DFT results

When interstitial S in VSi2 (P6222) (under 1 bar each of H2S and H2, if no compound forms) is calculated with PBEsol on rescaled r2SCAN geometries (remark: not checked against measurements), the base-10 logarithm of the solid solubility of sulfur at 100 °C in atoms per matrix atom is -73.4, the base-10 logarithm of the solid solubility of sulfur at 400 °C in atoms per matrix atom is -42.1 and the base-10 logarithm of the solid solubility of sulfur at 800 °C in atoms per matrix atom is -27.5.